First-principles data

LAK ΔSCF on r2SCAN geometries predicts that an O atom (neighbours Ga at 1.86 Å (which has 4 O), Zn at 2.04 Å (4 O), Zn at 2.12 Å (4 O), In at 2.34 Å (6 O)) in low-density a-InGaZnO<sub>4</sub> (ρ = 4.75 g/cm³) (quenched sample no. 8, free of defects) (remark: not checked against measurements; a learned potential made the glass) has an O 1s core-level binding energy shift relative to the O average in the defect-free film of -0.23 eV.